With r²SCAN+rVV10, we obtain for orthorhombic CsNiUSe<sub>3</sub> [Cmcm] a net spin moment of 0.2 Bohr magnetons per atom.
With r²SCAN+rVV10, we obtain for rhombohedral BaLa<sub>2</sub>P [R-3m] a V/N of 40 A^3/atom.
With r2SCAN meta-GGA, we obtain for monoclinic ZrNbMn<sub>4</sub> [C2/m] a V/N of 16 A^3/atom.
Calculations on UAg₂NaCl₈ [P1̄, triclinic] with r²SCAN+U yield an Ag–Cl nearest-neighbor distance of 2.51 Å, a U–Cl nearest-neighbor distance of 2.52 Å and a Na–Cl nearest-neighbor distance of 2.66 Å.
With r²SCAN+rVV10 shifted to the HSE06 gap, we obtain for monoclinic C<sub>8</sub>H<sub>8</sub>CoN<sub>4</sub>O<sub>2</sub>S<sub>2</sub> [P2<sub>1</sub>/c] a RI at 589 nm (18° from the c axis) of 1.72, a refractive index n along [010] at λ = 589 nm of 1.87 and a RI at 589 nm (vibration direction 24° from a) of 2.45.
Calculations on triclinic CaBr<sub>4</sub> [P-1] with r²SCAN+rVV10 yield an E_above_hull of 16 meV/atom, a cohesive energy per atom of 2.99 eV per atom and a theoretical density of 3.91 g/cm³.
With r²SCAN+rVV10, we obtain for AgMg2AlTe4 [I-42m] an average net Bader charge per Ag atom of 0.16 e, an average net Bader charge per Mg atom of 1.60 e, an average net Bader charge per Al atom of 2.02 e and an average net Bader charge per Te atom of -1.35 e.
With r2SCAN meta-GGA, we obtain for tetragonal SrPdAgAs<sub>2</sub> [P4/nmm] a volume-specific absorption cross-section σ<sub>abs</sub>/V of a small sphere in H₂O (400–700 nm) of 26 μm²/μm³ and a volume-specific absorption cross-section σ<sub>abs</sub>/V of a small sphere in H₂O (700–1350 nm) of 6.9 μm²/μm³.
With r2SCAN meta-GGA, we obtain for Pd6ZnSb [P4/mmm] a Sb 5p PDOS per atom integrated over occupied states of 3.0 and an E<sub>F</sub>-referenced center of mass of the occupied Sb 5p partial DOS of -4.87 eV.
Calculations on C16H22Cl2N2O6PdS2 [P-1] with r²SCAN+rVV10 yield an average net Bader charge per N atom of -1.28 e, an average net Bader charge per H atom of 0.15 e, an average net Bader charge per Pd atom of 0.75 e, an average net Bader charge per C atom of 0.29 e, an average net Bader charge per O atom of -1.27 e and an average net Bader charge per S atom of 1.26 e.
With r²SCAN+U, we obtain for triclinic Mg<sub>2</sub>SnVO<sub>6</sub> [P1] a Sn-site V<sub>zz</sub> of 7.34 ×10²¹ V/m², an EFG asymmetry (Sn) of 0.25, a V-site V<sub>zz</sub> of 7.03 ×10²¹ V/m², an EFG asymmetry (V) of 0.14, a size of the V NMR quadrupolar coupling C<sub>Q</sub> of 8.84 MHz and a highest NQR transition frequency for V of 1.89 MHz.
With r2SCAN meta-GGA, we obtain for tetragonal TiVAl<sub>6</sub> [P4/mmm] a volume-specific absorption cross-section σ<sub>abs</sub>/V of a small sphere in H₂O (400–700 nm) of 8.1 μm²/μm³ and a volume-specific absorption cross-section σ<sub>abs</sub>/V of a small sphere in H₂O (700–1350 nm) of 3.3 μm²/μm³.
With r²SCAN+rVV10, we obtain for monoclinic Rb<sub>2</sub>PbCd<sub>2</sub>Te<sub>4</sub> [C2/m] a conduction-band density-of-states effective mass of 0.88 mₑ, an effective density of states for electrons at T = 300 K of 2.1e+19 per cm³, a gap to the next-higher conduction band of 0.08 eV, a m<sub>h</sub>* of 0.74 mₑ, a valence band DOS mass of 2.7 mₑ and a hole effective density of states (Nv) at 300 K of 1.1e+20 per cm³.
With r2SCAN meta-GGA, we obtain for Mg6Ni5Cu [Cmmm] an intraband plasma frequency of 5.65 eV, a root-mean-square Fermi velocity of 6.55 ×10⁵ m/s, a resistivity–mean free path product (ρλ) of 11.4 ×10⁻¹⁶ Ω m², a minimum plasma energy ħω_p of 5.34 eV, a Drude plasma energy (maximum over directions) of 5.84 eV and a ρλ product along the best axis of 10.4 ×10⁻¹⁶ Ω m².
With r2SCAN meta-GGA, we obtain for CaYPdZn [Amm2] a Ca-site V<sub>zz</sub> of 1.09 ×10²¹ V/m², an EFG asymmetry (Ca) of 0.83, a size of the Ca NMR quadrupolar coupling C<sub>Q</sub> of 1.07 MHz, a highest NQR transition frequency for Ca of 0.213 MHz, an Y-site V<sub>zz</sub> of -3.16 ×10²¹ V/m² and an EFG asymmetry (Y) of 0.81.
With r2SCAN meta-GGA, we obtain for rhombohedral Ni<sub>3</sub>Rh<sub>3</sub>S<sub>8</sub> [R-3m] a logarithmic volume derivative of the magnetic moment of 21.3 and a K of 80.9 GPa.